Calculated properties

1. amorphous ZrSiO4, reaction Zr-O + NH3 → Zr-NH2 + H-O of one molecule with one Zr-O bond, at one 2.19 Å bond picked as typical, with the attacked Zr bonded to 7 O, and the leaving O to 1 Si and 2 Zr at angles of 102° and 105° to the bond, before the molecule comes: r²SCAN+rVV10 (remark: a learned potential made the glass) QTAIM charge of the attacked Zr center 2.66 e, net atomic charge of the leaving O from Bader analysis -1.50 e